First-principles data

At the LDA on r²SCAN+rVV10 geometries level, a slab model of the orthorhombic Pca21 ZrO₂ (101) surface (free-standing, 8 cation layers) (polarization along c, on each face 1 sets of 3 O swapped for 2 N per 37 Å² cell, faces named by the polarization of the slab as cut) (remark: not checked against measurements; the film left that phase as it relaxed, and what it became depends on the search) shows a vacuum level difference between the polar faces (positive minus negative) of 0.01 eV.